Simulation summary

We ran r2SCAN ΔSCF on r2SCAN+rVV10 geometries on an O atom (in a molecule with no bond to the surface; bonded to C; accepting an H bond from O) of intact adsorbed EtCOOH on OH- and H-passivated Si(100)-2×1 (one of each per dimer, OH lining one side of the row and H the other) (coverage 0.85 per nm²) (remark: not checked against measurements; the surface is metastable, as it has a lower form; at best metastable, as a reacted form is lower) and found that its EB(O 1s) minus EB of O bonded to C in gaseous EtCOOH is -1.47 eV, its initial-state part of the O 1s shift (relative to O bonded to C in gaseous EtCOOH) is 0.23 eV and its final-state (screening) part of the O 1s shift (relative to O bonded to C in gaseous EtCOOH) is -1.70 eV.
When an O atom (bonded to 3 Si at 1.76 to 1.81 Å; 4.7 Å from the defect's centre; 5.7 Å into the amorphous SiO2 from the other interface) at an O vacancy (charge +2; 3.0 Å into the amorphous SiO2 from the interface) in a stack of amorphous SiO2 on an amorphous InGaZnO4 substrate is calculated with HSE06 ΔSCF (remark: atoms' shifts narrowly missed their lab check; one small model of the interface; includes a wider rearrangement of the stack; atoms move off their sites; not converged with the cell's size), the O 1s binding energy shift with respect to the same atom without the defect is 3.07 eV.
We ran PBEsol ΔSCF on r2SCAN geometries on an O atom (bonded to 2 Hf at 2.00 to 2.20 Å and 1 Ta at 2.02 Å; 3.7 Å from the defect's centre; 1.8 Å into the monoclinic HfO2(001) from the electrode's outer plane) at Al on Hf's site (3.2 Å into the monoclinic HfO2(001) from the electrode's outer plane) in a stack of monoclinic HfO2(001) between TaN(001) electrodes (remark: atoms' shifts narrowly missed their lab check; one small model of the interface; the stack has a lower, rebuilt form; includes a wider rearrangement of the stack; atoms move off their sites; the shift's zero is unsure by a few tenths of an eV) and found that its O 1s XPS chemical shift relative to the average binding energy 3–5.5 Å from the metal electrode in defect-free monoclinic HfO2(001) is -0.61 eV, its initial-state part of the O 1s XPS chemical shift, measured from the mean line position 3–5.5 Å away from the metal in (001)-oriented monoclinic HfO2 with the defect absent is -0.54 eV and its core-hole screening contribution to the O 1s BE shift, referenced to the average over sites 3–5.5 Å from the metal in defect-free m-HfO2(001) is -0.07 eV.
When an O atom (of a hydroxyl; neighbours In at 2.20 Å (which has 6 O), In at 2.26 Å (3 O), In at 2.44 Å (6 O); H at 0.973 Å; 0.97 Å from the defect) at interstitial H (charge -1; as a hydroxyl; nearest metals In at 2.6 Å, In at 2.7 Å, In at 2.8 Å, In at 3.5 Å and In at 3.6 Å) in amorphous form of In2O3 is calculated with r2SCAN ΔSCF (remark: a learned potential made the glass; the structure isn't a minimum in HSE06; it may ionize in a larger cell; metals trap two of the electrons, and in HSE06 such forms are almost never as stable as charge +1; includes a lasting rearrangement of the glass; without the cell's charged background, about 0.2 eV higher per unit of positive charge), the O 1s core-level binding energy shift relative to the O average in the defect-free film is 1.95 eV.